DFT results

According to DFT-r2SCAN, the W(Ta) (q = 0) defect (next to 4 Mo, 6 Ta and 4 W) in orthorhombic Mo₂WTa₃ (No. 38) (24-site supercell, all Δμ = 0 relative to the elemental phases) has an E_form of 0.03 eV.